Computed values

formula; space group; system; method; remark; result
Mg6IrRh2Cu3 intermetallic; No. 12; under 12 GPa; DFT-LDA; -; mean density of states in a window of roughly ±0.4 eV centred on E_F 0.313 states/eV per atom
Nb3WMo6; Amm2; -; GGA-PBEsol; doubtful: it relaxed to a cell whose proportions differ from the given one's by over 8%; "mean density of states in a window of roughly ±0.4 eV centred on E_F 0.485 states/eV per atom; G_H 113.5 GPa; VRH Young's modulus 296.6 GPa; highest zone-center phonon frequency of the computed cell 264.9 1/cm; W2Mo3–Nb2Mo3 mixing energy (I4/mmm endmembers as reference) -12.99 meV/atom; ν_VRH 0.307"
zirconium niobium nitride ZrNb2N3; No. 155; -; optB88-vdW; -; mean density of states in a window of roughly ±0.4 eV centred on E_F 0.346 states/eV per atom
tantalum niobium carbide TaNbC; No. 8; -; mBEEF; -; "mean density of states in a window of roughly ±0.4 eV centred on E_F 0.405 states/eV per atom; Nb2C–Ta2C mixing energy (P-31m endmembers as reference) -2.622 meV/atom"
B2CRh2Y; No. 69; -; r²SCAN; -; mean density of states in a window of roughly ±0.4 eV centred on E_F 0.338 states/eV per atom
Mo4S2Se5Te; No. 156; at the lattice parameters of Ti4S2Se5Te; r2SCAN+rVV10; -; mean density of states in a window of roughly ±0.4 eV centred on E_F 0.638 states/eV per atom
Ca2Rh3Zn intermetallic; No. 166; -; HSE; -; "mean density of states in a window of roughly ±0.4 eV centred on E_F 0.430 states/eV per atom; highest zone-center phonon frequency of the computed cell 253.7 1/cm"
MnCoNi4 intermetallic; No. 47; -; GGA-PBEsol; -; "mean density of states in a window of roughly ±0.4 eV centred on E_F 1.359 states/eV per atom; degree of spin polarisation around E_F -8.71 %; highest spin magnetic moment among all atomic sites 2.148 μB"
titanium molybdenum nitride TiMoN; No. 129; -; BEEF-vdW; -; mean density of states in a window of roughly ±0.4 eV centred on E_F 0.580 states/eV per atom
Hf3Sn intermetallic; No. 223; -; r2SCAN+D3(BJ)+SOC; -; mean density of states in a window of roughly ±0.4 eV centred on E_F 1.043 states/eV per atom
Pt2AuCu2 intermetallic; No. 12; -; BEEF-vdW; -; mean density of states in a window of roughly ±0.4 eV centred on E_F 0.645 states/eV per atom
platinum aluminum gallium germanide Pt4Al3GaGe4; No. 215; -; HSE; doubtful; mean density of states in a window of roughly ±0.4 eV centred on E_F 0.261 states/eV per atom
Ti3CoIr2Al6 intermetallic; No. 65; under 15 GPa; vdW-DF; -; mean density of states in a window of roughly ±0.4 eV centred on E_F 0.600 states/eV per atom
zirconium hafnium niobium nitride Zr3Hf2NbN6; No. 156; -; HSE; -; mean density of states in a window of roughly ±0.4 eV centred on E_F 0.283 states/eV per atom
B2 CoAl; Pm-3m; -; r2SCAN+rVV10; -; mean density of states in a window of roughly ±0.4 eV centred on E_F 0.429 states/eV per atom
TaSbO; P21/c; -; DFT-LDA; -; mean density of states in a window of roughly ±0.4 eV centred on E_F 0.482 states/eV per atom
W4CuAgAl6 intermetallic; No. 12; -; GGA-PBEsol; -; "mean density of states in a window of roughly ±0.4 eV centred on E_F 0.544 states/eV per atom; G_H 63.98 GPa; VRH Young's modulus 170.8 GPa; ν_VRH 0.335; longitudinal wave speed c_L in a polycrystal 5.072 km s⁻¹; S-wave velocity of the polycrystalline material 2.528 km s⁻¹"
BaSrFe2O6; Fm-3m; -; r2SCAN+SOC; -; "mean density of states in a window of roughly ±0.4 eV centred on E_F 0.171 states/eV per atom; highest spin magnetic moment among all atomic sites 3.424 μB; maximum absolute m_orb over all atomic sites 0.013 μB; BaFeO3–SrFeO3 mixing energy (Pm-3m endmembers as reference) 9.995 meV/atom"
AgAuGa4 intermetallic; No. 123; -; GGA-PBEsol; -; mean density of states in a window of roughly ±0.4 eV centred on E_F 0.301 states/eV per atom
tantalum niobium selenide Ta3NbSe8; No. 160; -; HSE06+D3(BJ); -; "mean density of states in a window of roughly ±0.4 eV centred on E_F 0.435 states/eV per atom; highest zone-center phonon frequency of the computed cell 286.8 1/cm"
AgAuCa2Co2Ge4; No. 21; -; DFT-LDA; not the ground state; "mean density of states in a window of roughly ±0.4 eV centred on E_F 0.710 states/eV per atom; degree of spin polarisation around E_F -20.82 %; highest spin magnetic moment among all atomic sites 0.826 μB"
Hf2S4Se4SnTi; No. 12; -; r2SCAN+rVV10; -; mean density of states in a window of roughly ±0.4 eV centred on E_F 0.132 states/eV per atom
ZrCuGa; P-6m2; -; SCAN; -; mean density of states in a window of roughly ±0.4 eV centred on E_F 0.387 states/eV per atom
NbSnS4; P2/m; -; GGA-PBEsol; -; mean density of states in a window of roughly ±0.4 eV centred on E_F 0.369 states/eV per atom
manganese nickel oxide MnNiO2; No. 65; at the lattice parameters of MgNiO2; N12; -; "mean density of states in a window of roughly ±0.4 eV centred on E_F 0.655 states/eV per atom; degree of spin polarisation around E_F 11.28 %; highest spin magnetic moment among all atomic sites 3.769 μB"
Mg2Y3In intermetallic; No. 164; -; HSE; -; mean density of states in a window of roughly ±0.4 eV centred on E_F 0.626 states/eV per atom
Mg3ZnZr4Bi4; I4mm; -; HSE; -; "mean density of states in a window of roughly ±0.4 eV centred on E_F 0.343 states/eV per atom; MgZrBi–ZnZrBi mixing energy (P4/nmm endmembers as reference) 6.172 meV/atom"
MoAl5 intermetallic; No. 182; -; TPSS; -; mean density of states in a window of roughly ±0.4 eV centred on E_F 0.199 states/eV per atom
TaNb2Au6In3 intermetallic; No. 65; -; HSE; -; mean density of states in a window of roughly ±0.4 eV centred on E_F 0.346 states/eV per atom
Pt3Au6ZnHg2 intermetallic; No. 35; biaxial ε_∥ = -1%, (100) plane; GGA-PBEsol; -; "mean density of states in a window of roughly ±0.4 eV centred on E_F 0.314 states/eV per atom; mean biaxial stress (tension positive) -1.156 GPa"
Pt10GaSn intermetallic; No. 2; -; r²SCAN; -; "mean density of states in a window of roughly ±0.4 eV centred on E_F 0.798 states/eV per atom; highest zone-center phonon frequency of the computed cell 185.7 1/cm; Pt5Sn–Pt5Ga mixing energy (C2/m endmembers as reference) 4.165 meV/atom"
Hf2TiMnAl3 intermetallic; No. 183; -; LDA+SOC; -; "mean density of states in a window of roughly ±0.4 eV centred on E_F 0.840 states/eV per atom; highest spin magnetic moment among all atomic sites 1.771 μB; maximum absolute m_orb over all atomic sites 0.033 μB"